Within r²SCAN+D3(BJ)-ATM, a vanadium atom occupying a zinc lattice site in wurtzite-stannite Cu2ZnGeS4 (site fraction 1/4) is found to have a substitution energy of 0.3 eV.
Within r2SCAN meta-GGA, monoclinic Ba3SrCa2Pd3Ag3 (C2) is found to have a transverse speed of sound in a polycrystal of 1.647 km/s and an elastic Debye temperature of 176.7 K.